Computed values

According to PBEsol on HSE06 geometries, Cl on O's site next to Ge on Al's site in alpha-Al2O3 (R-3c) (charge +1, spin 1/2, about C1 symmetry, nucleus: Cl with 3 Al at 2.12 to 2.25 Å and 1 Ge at 2.38 Å, part of the defect, 2.38 Å from the atom with the most spin) (remark: this charge is never the stable one) has a ³⁵Cl quadrupole coupling constant of 13.2 MHz and a net unpaired spin inside the atomic Voronoi polyhedron of 0.068 electrons.
According to HSE06, Cl on O's site next to N on O's site in monoclinic ZrO2 (P21/c) (charge +1, spin 1/2, on the O site with 3 Zr at a mean 2.09 Å and the O site with 3 Zr at a mean 2.09 Å, about C1 symmetry, nucleus: Cl with 3 Zr at 2.42 to 2.63 Å and 3 O at 2.65 to 2.71 Å, part of the defect, 2.8 Å from the atom with the most spin) (remark: this charge is never the stable one) has a ³⁵Cl quadrupole coupling constant of 9.41 MHz, a quadrupolar asymmetry parameter ηQ of 0.89, a net unpaired spin inside the atomic Voronoi polyhedron of 0.001 electrons and a Np↑ − Np↓ in the atom's PAW sphere of 0.002 electrons.